- indium titanium oxide In2TiO3 [Pnma, #62], (100) surface plane, 6.0 Å film: r2SCAN ⟨d_NN⟩ 1.992 angstrom, distance between the top and bottom atomic planes of the slab 7.285 angstrom, min. internuclear distance 1.808 angstrom
- cadmium zinc mercury selenide CdZn2HgSe4 [I-4, #82]: LDA polycrystalline longitudinal sound velocity 3.768 km s⁻¹, polycrystalline transverse sound velocity 1.704 km s⁻¹, Debye temperature Θ_D from the average sound velocity 196.0 K
- Sr-Ni-Pd-In compound Sr4NiPd3In4 [Pm, #6]: PBEsol E_f -0.55 eV/atom
- Ta5C2N3 [P-6m2, #187], neutral Ta monovacancy (next to 3 C and 3 N), 40-atom cell, from the pure elements: SevenNet-0 (machine-learned potential) E_form 2.10 eV
- Zn3S2Se [P-4m2, #115], Te dopant on a Se site, 1 in 8: r²SCAN+D3(BJ) (remark: doubtful: it includes the strain energy of another functional's geometry) substitution energy 0.93 eV
- Hg3Zn4Te7 [P1], Al substituting for Hg (site 1 of 3), 1 in 6: SevenNet-0 (machine-learned potential) substitution energy -0.71 eV
- Ta-Au compound TaAu5 [P4/mmm, #123], neutral Ta monovacancy, 24-atom cell, Au-rich: r2SCAN E_form 1.11 eV
- VHf3S4Se4 [Pm, #6]: HSE06+D3(BJ) max. atomic spin moment m_s 1.192 μ_B
- calcium cobalt phosphide CaCo2P2 [P4/nmm, #129], (100) surface plane, 7.7 Å film: BEEF-vdW (remark: doubtful: it includes the strain energy of another functional's geometry) E_surf 1.12 J m⁻²
- Ti-Co-Al compound Ti2Co3Al [Cmmm, #65], (100) surface plane, 4.1 Å film: PBEsol DOS within ~0.2 eV of E_F 1.153 states/eV per atom, max. atomic spin moment m_s 0.000 μ_B
- Pt-Ni compound PtNi2 [C2/m, #12], (100) surface plane, 11.6 Å film: PBEsol DOS within ~0.2 eV of E_F 1.642 states/eV per atom, spin polarisation near the Fermi level -64.29 %, max. atomic spin moment m_s 0.852 μ_B
- MgO2 [Pa-3], Mn substituting for Mg, 1 in 16: HSE06 lattice parameter along the a axis 4.849 angstrom, avg. dopant–NN distance (6 neighbors) 2.159 angstrom, volumetric strain based on volume per atom 0.944 %
- TiSi2-type Al2Ru, Cl dopant on a Ru site, 1 in 8: r2SCAN (remark: doubtful: the moment doesn't fit the electron count, so bands are partly filled on this k-mesh) total magnetization of the cell 0.710 μ_B, max. atomic spin moment m_s 0.094 μ_B
- Ag14MnAu [P-1]: PET-OMat-S (machine-learned potential) polycrystalline transverse sound velocity 1.488 km s⁻¹, Debye temperature Θ_D from the average sound velocity 191.9 K
- Pd6BiO8 [Fm-3m], neutral Pd vacancy, 30-atom cell: PBEsol+DMFT maximum long-time d-shell magnetic moment in the paramagnetic phase 0.028 μ_B, largest unscreened (instantaneous) d-shell local moment 0.896 μ_B
- Y-Pt-Ga compound YPt6Ga [P4/mmm, #123], Pd dopant on a Pt site (next to 2 Ga, 8 Pt and 2 Y), 1 in 24: HLE17 DOS within ~0.4 eV of E_F 0.549 states/eV per atom